DFT results

Formula  Case  Method  Mean Born effective charge of Zr [e]  Mean Born effective charge of O [e]
P21/c ZrO2  clamped to the polar phase's (101) plane at +2% biaxial strain, in its own lowest orientation  r²SCAN+rVV10  5.33  -2.67